Simulation summary

Q: What does r2SCAN+rVV10 give for a surface O atom (bonded to H and Si, and to Al of the adsorbate; 0.1 Å above the adsorbate-free surface's top heavy atom) beside intact adsorbed AlMe2(OiPr) on low-cristobalite SiO₂ (101) facet terminated by single silanols at 4.9/nm² (adsorption density 0.61 nm⁻²)?
A: The oxygen–hydrogen bond length is 0.97 Å, the oxygen–silicon bond length is 1.68 Å and the distance from surface O to the bonded Al atom of the adsorbate is 1.97 Å.